Calculated properties

Y5Si3 (P63/mcm), Cr substituting for Y (15-fold site), 1 in 20 by DFT (PBEsol) => substitution energy 2.69 eV
chalcopyrite CdSnAs2, Ga atom occupying a Cd lattice site, 1 in 8 by r2SCAN+SOC (remark: doubtful) => substitution energy 0.17 eV
orthorhombic AgCNS (Pnnm), Fe atom occupying an Ag lattice site, 1 in 8 by r2SCAN meta-GGA => substitution energy 0.52 eV
intermetallic Sc4PdNi3 (R-3m), Au atom occupying a Pd lattice site, 1 in 4 by r2SCAN meta-GGA => substitution energy 0.20 eV